Calculated properties

## amorphous InGaZnO4 (cooled at 3 K/ps), O atom (bonded to 1 In and 3 Zn at 1.97 to 2.12 Å), defect-free, quenched sample 1
HSE06 on r2SCAN geometries results
remark: such values missed their lab check; a learned potential made the glass
C_Q(¹⁷O): 2.81 MHz